{"compound": "ordered InP0.25As0.5Sb0.25", "space_group": "Amm2, #38", "system": "[001]–[100] shear strain: +4.5%", "method": "GGA-PBEsol", "strain energy E_s [meV per atom]": 5.976, "τ_shear [GPa]": 1.478}
{"compound": "ordered ZnSe0.5Te0.5", "space_group": "P2, #3", "system": "+1.2% biaxial strain parallel to (100)", "method": "MACE-MPA-0 (machine-learned potential)", "strain energy E_s [meV per atom]": 2.140, "average in-plane stress (tensile positive) [GPa]": 1.176}